BaSn (Cmcm)
functional: the learned potential PET-MAD (at r²SCAN's structures)
formation energy by a learned potential: -0.868 eV per atom
height above the mixture of other formulas by a learned potential: -66 meV per atom
pressure by a learned potential at DFT's cell: -0.2 GPa